Within DFT-PBEsol, tetragonal Sr2HfTiO6 in P4mm is found to have a cell volume per atom of 13 Å³/atom.

Within PET-OMAD-S (machine-learned potential), orthorhombic ordered W0.5Mo0.5Si2 in Cmme is found to have a cell volume per atom of 13 Å³/atom.

Pt7Ag in Fm-3m was studied in r2SCAN+SOC, where its cell volume per atom equals 15 Å³/atom.

Within DFT-PBE, rhombohedral MgGeN2 in R3m is found to have a cell volume per atom of 12 Å³/atom.